Calculated properties

A Ga atom (neighbours O at 1.82, 1.86 and 1.86 Å; nearest metal Zn at 2.96 Å; 2.03 Å from the defect) with the most spin in its sphere at an O vacancy holding one H (charge 0; as H on metal; the missing O was bonded to 1 In, 1 Ga and 1 Zn; nearest metals Ga at 2.0 Å, In at 2.0 Å, Zn at 2.1 Å, Zn at 2.8 Å and Ga at 3.0 Å) in amorphous InGaZnO₄ cooled from the melt at 3 K/ps was studied in HSE06 on r2SCAN geometries (remark: a learned potential made the glass; it may ionize in a larger cell; this form is never the stable one in HSE06), where its l = 0 component of the spin population in the atom's PAW augmentation sphere equals 0.081 electrons, its np↑ − np↓ within the atomic PAW sphere equals 0.082 electrons and its d-orbital spin population in the atom's PAW sphere equals 0.008 electrons.